DFT results

- amorphous InGaZnO_x (In/Ga/Zn molar ratio 2/3/1), In atom (with a share of the trapped electrons; neighbours O at 2.14, 2.15, 2.19 and 2.23 Å; nearest metal In at 2.92 Å; 2.05 Å from the defect) at an O vacancy holding one H (charge -1; as H on metal; the missing O was bonded to 2 In and 2 Ga; nearest metals In at 1.6 Å, In at 2.1 Å, Ga at 2.2 Å, Ga at 2.3 Å and Zn at 3.4 Å): LAK ΔSCF on r2SCAN geometries (remark: not checked against measurements; a learned potential made the glass; metals trap two of the electrons, and in HSE06 such forms are almost never as stable as charge +1; without the cell's charged background, about 0.2 eV higher per unit of positive charge) In 3d chemical shift in binding energy, referenced to the average of all In sites in the defect-free film -0.75 eV
- amorphous InGaZnO_x (In/Ga/Zn molar ratio 2/1/3), Zn atom (bonded to 4 O; 2.77 Å from the defect) at interstitial H (charge -1; as H on metal; nearest metals Zn at 1.7 Å, Zn at 1.9 Å, Zn at 2.5 Å, Zn at 2.8 Å and Zn at 3.1 Å): r²SCAN (remark: such values missed their lab check; a learned potential made the glass; usually not the lowest form at this charge; includes a lasting rearrangement of the glass) ⁶⁷Zn quadrupole coupling constant (C_Q) -21.5 MHz, EFG tensor asymmetry 0.86
- F-43m GaSb with [Be_Ga] = 1.1×10²¹ cm⁻³ (6.25% of Ga sites), neutral dopants periodically arranged on sites of -43m symmetry, undoped lattice constants from r2SCAN+rVV10: r²SCAN (remark: not checked against measurements) mean NN distance dNN of Be 2.476 angstrom, displacement Δr of Be relative to the host lattice site 0.00 angstrom, mean bond distance between the atom to be replaced and its first neighbours in the perfect host crystal 2.643 angstrom
- inward diffusion of B at the Si-terminated MnP-type RhSi(011) surface, axes b < a < c, 1.3 B atoms/nm², from its most stable site on the surface to that up to 2.15 Å deep: BEEF-vdW + harmonic transition-state theory on rescaled rev-vdW-DF2 geometries and vibrations (remark: not checked against measurements) common logarithm of the first-order rate constant (s⁻¹) at 200 °C 6.6, common logarithm of the first-order rate constant (s⁻¹) at 300 °C 7.6, common logarithm of the first-order rate constant (s⁻¹) at 400 °C 8.4
- H-decorated O vacancy near the interface of amorphous La2O3 on amorphous SiO2, depth in a-La2O3 = 6.1 Å, relative to interface 1: r²SCAN (remark: one site in one model; a nearby site is lower; a lower state of another sort isn't counted; a lower structure may be missing; the passivant doesn't stay bonded at the defect; its depth differs with its charge; not checked against measurements) Eb(H) at constant q = +2 (vs. free H atom, Eb > 0 means bound) 2.53 eV, E_bind of H (isolated-atom reference, positive = stable against loss of the atom), EF at the amorphous La2O3 VBM 5.22 eV, binding energy of H relative to a free H atom (positive if bound), Fermi level at midgap of amorphous La2O3 3.35 eV
- reactant complex of the gas-phase ligand exchange In(CH3)3 + Si(CH3)3(N(CH3)2) → In(N(CH3)2)(CH3)2 + Si(CH3)4, spin multiplicity 1: PW6B95-D3(BJ)//ωB97X-D3(BJ) (remark: not checked against measurements) enthalpy relative to the separated reactants at 298 K -64.1 kJ mol⁻¹
- m-HfO2(-111) surface, modified from bare by replacing O with 2 F (1.5 nm⁻²), recoil ejection of HfF from the surface, kick along the outward normal to the entire HfF group with the ligands it shares with neighbours, 6 Hf–O and 1 F–Hf surface bonds, Hf 1.93 Å beneath the top atom, cell area 1.31 nm², 0 K: RPBE on r2SCAN geometries (remark: not checked against measurements) energy required to fully detach neutral HfF without re-optimisation of either fragment 18.64 eV
- low-density amorphous structure of InGaZnO4 at 5.53 grams per cubic centimetre, Zn atom (bonded to 4 O; 3.77 Å from the defect) at interstitial H (charge +1; as a hydroxyl; nearest metals Ga at 2.3 Å, Zn at 2.4 Å, Zn at 2.5 Å, Zn at 2.5 Å and Ga at 2.9 Å): r²SCAN (remark: not checked against measurements; a learned potential made the glass; without the cell's charged background, about 0.2 eV higher per unit of positive charge; with the core hole its sign may differ) Zn 1s XPS binding energy shift (initial-state approximation) referenced to the mean of all Zn sites in the defect-free film 0.23 eV, Zn 1s binding energy shift in the initial-state approximation, relative to the same atom without the defect -0.21 eV
- polar o-Hf0.25Zr0.75O2 with 3.12% of the cations replaced by Mg and 1.56% of the O sites left vacant as compensation, unstressed, one Zr24Hf7MgO63 SQS, uniform polarization inversion, SA-type oxygen displacement across the cation planes, Pbcm structure on the path: r2SCAN+rVV10 (remark: this method missed its lab check; real films switch at far lower fields) intrinsic coercive field from the maximum slope of the switching path, forward 14.3 MV/cm, Ec (intrinsic, max. path slope, backward) 14.4 MV/cm
- bixbyite In2O3 [Ia-3], As on O's site, charge +3, As relaxed off the site, like an interstitial beside a vacancy, no free-carrier scattering, 1e20 defects/cm³: r2SCAN + T-matrix and Boltzmann transport (remark: this method missed its lab check on dopants that give free carriers; the defect's scattering is probably a little low) LTC at 300 K with a 20 nm boundary MFP 2.78 W m⁻¹ K⁻¹, LTC at 300 K with a 100 nm boundary MFP 3.83 W m⁻¹ K⁻¹, LTC at 300 K with a 1000 nm boundary MFP 5.75 W m⁻¹ K⁻¹
- MgO [Fm-3m], B atom occupying an O lattice site: r2SCAN with HSE06 band edges (remark: an unsure finite-size correction; the host's gap may be too narrow; the carriers probably lie mostly on the host's atoms) E(+5/+4) - E_VBM 1.28 eV, E_CBM - E(+5/+4) 5.25 eV
- pristine NiAl (110) facet, surface Al atom (bonded to 6 Ni and 3 Al, and to Cl of the adsorbate; 0.1 Å above the adsorbate-free surface's top heavy atom) beside intact adsorbed WOCl4, surface coverage 1.08 nm⁻²: r2SCAN on r2SCAN+rVV10 geometries (remark: partly dissociated, with a bond stretched by over 18%) ground-state QTAIM charge of Al 1.73 e, QTAIM charge of Al in the presence of the core hole, including the hole's charge 0.29 e